Computed values

When the fourth transition state in the aqueous oxidation of the In-As bond of In(OH)2(H2O)-AsH2 (a cluster model of InAs) by H2O2 (no further explicit waters, etchant at 1 mol/L, multistep oxidation; at this point: In-As breaks) is calculated with B3LYP-D4/C-PCM, the In-As distance (bond to the leaving group) is 3.193 Å and the magnitude of the imaginary frequency is 46 cm-1.